Crystal, Theory, Remark, Additional surface stress [N/m]
"H/Br-terminated Si(111) (H:Br = 2:1, ε = +0.8%)", LDA, counted from the hydrogen-terminated face, 0.115
"As/P-terminated Ge(111) (As:P = 2:1, ε = +2.5%)", LDA, counted from the hydrogen-terminated face, 2.43